{"compound": "Ta_W defect in freestanding single-layer 2H-WSe₂ at −2% biaxial strain", "method": "rev-vdW-DF2", "remark": "depends on the cell's size; a carrier spreads over the cell; not checked against measurements", "charge-neutral formation energy with respect to bcc tantalum and bcc tungsten [eV]": -0.49}
{"compound": "amorphous oxide with a metal composition of In:Ga:Zn = 1:3:2", "system": "O atom (bonded to 1 Ga and 2 Zn; 3.07 Å from the defect) at an O vacancy (charge 0; the missing O was bonded to 2 Ga and 1 Zn; nearest metals Ga at 1.5 Å, Ga at 1.5 Å, Zn at 2.0 Å, Ga at 2.9 Å and Zn at 3.5 Å)", "method": "LAK on r2SCAN geometries", "remark": "such values missed their lab check; a learned potential made the glass", "¹⁷O C_Q [MHz]": 4.20}